First-principles data

When wolframite-type InTaO4 is calculated with G₀W₀@r2SCAN (with r2SCAN's spin-orbit coupling added), the calculated least direct gap by G0W0 with spin-orbit coupling is 5.94 eV and the calculated excess of the least direct gap over the band gap by G0W0 with spin-orbit coupling is 0.22 eV.
We ran a model fitted to full electron-phonon transport (PBEsol, on bands fitted to HSE06's, with spin-orbit coupling) on zinc-blende AlAs (F-43m) and found that its peak power factor with holes is 17 μW/(cm K²).